Compound; Case; Functional; Remark; Binding energy of the Ti 2p3/2 photoemission line (zero at the Fermi level, calibrated using one measured line) [eV]; XPS chemical shift of Ti 2p3/2 from the substrate component [eV]
uncovered (0001) face of titanium; "surface Ti atom (bonded to 9 Ti, and to O of the adsorbate; level with the adsorbate-free surface's top heavy atom) beside reacted EtOH (split into C2H5O (on Ti) and H (on Ti)), areal coverage of 0.84 per square nanometer"; PBEsol ΔSCF on r2SCAN+rVV10 geometries; "its lab check passed, but had no case like this; other products may be lower"; 453.81; 0.08